Calculated properties

LaO4Sm3Te2 (P4mm) / DFT-HSE06 (remark: 4f levels left out) / computed bandgap: 2.1 eV
hexagonal Si5Y3 / DFT-r2SCAN / computed bandgap: 0.0 eV
chalcopyrite MgSb2Sn / DFT-r2SCAN / computed bandgap: 0.8 eV
S6Th2Zr (P-62m) / DFT-HSE06 / computed bandgap: 0.7 eV